DFT results

[DFT (LDA)] CdZnGeSe4 in I-4, under biaxial strain of -4.5% in the (001) plane: electron effective mass = 0.10 electron masses
[HSE12] C6H9N3S2 in P21, +2.4% biaxial strain in the (001) plane: electron effective mass = 2.53 electron masses
[DFT-HSE06] Ag3LaGa2O6 in C2/m, +2% [100] uniaxial strain: electron effective mass = 0.40 electron masses
[rev-vdW-DF2] C24H20ClNO2Se2 in P-1 (remark: doubtful): electron effective mass = 6.65 electron masses
[PBEsol+D3] Cd2Al2S2Se3 in P-3m1 (remark: doubtful): electron effective mass = 0.15 electron masses
[SCAN+rVV10] PbGeBr4 in C2/m: electron effective mass = 0.38 electron masses
[WC] Pb4Te2SSe in Cm: electron effective mass = 0.39 electron masses
[r2SCAN+D4] C7H6N4Te in P-1: electron effective mass = 3.30 electron masses
[DFT-r2SCAN] SrMg2Te3 in P-3m1: electron effective mass = 0.29 electron masses
[DFT-r2SCAN] HMnOI in Pmc21: electron effective mass = 0.34 electron masses
[DFT-PBEsol] Li2MgSiS4 in I-4, under biaxial strain of +2% in the (001) plane: electron effective mass = 0.50 electron masses
[r2SCAN+D3(BJ)] PS3F in Pc, +1.2% biaxial strain in the (100) plane: electron effective mass = 1.48 electron masses